DFT results

- hexagonal GaN, As_N–Vac_N pair, net charge +3 e: r2SCAN (remark: such values missed their lab check) initial-state N 1s binding-energy shift from the perfect crystal (one atom 2.9 Å from the defect's centre) 1.27 eV, initial-state N 1s binding-energy shift from the perfect crystal (mean over 2 atoms 3.5 Å from the defect's centre) 1.43 eV, initial-state N 1s binding-energy shift from the perfect crystal (one atom 3.9 Å from the defect's centre) 1.50 eV, initial-state N 1s binding-energy shift from the perfect crystal (mean over 2 atoms 4.1 Å from the defect's centre) 1.35 eV, initial-state N 1s binding-energy shift from the perfect crystal (mean over 2 atoms 4.5 Å from the defect's centre) 1.29 eV
- beta-Si3N4, O_N–O_i pair, net charge -1, on the nitrogen lattice site with 3 N–Si bonds of 1.73 Å: r2SCAN (remark: such values missed their lab check) initial-state N 1s binding-energy shift from the perfect crystal (one atom 5.0 Å from the defect's centre) -0.42 eV, initial-state N 1s binding-energy shift from the perfect crystal (one atom 5.5 Å from the defect's centre) -0.90 eV
- w-AlN, Ge_Al–O_N pair, net charge 0 e: r2SCAN (remark: such values missed their lab check) initial-state N 1s binding-energy shift from the perfect crystal (one atom 2.7 Å from the defect's centre) 0.31 eV, initial-state N 1s binding-energy shift from the perfect crystal (one atom 2.8 Å from the defect's centre) 0.28 eV, initial-state N 1s binding-energy shift from the perfect crystal (one atom 2.9 Å from the defect's centre, the lower in value of 2 sorts there) 0.12 eV, initial-state N 1s binding-energy shift from the perfect crystal (one atom 2.9 Å from the defect's centre, the higher in value of 2 sorts there) 0.24 eV, initial-state N 1s binding-energy shift from the perfect crystal (one atom 3.4 Å from the defect's centre) -0.13 eV, initial-state N 1s binding-energy shift from the perfect crystal (one atom 3.5 Å from the defect's centre) -0.13 eV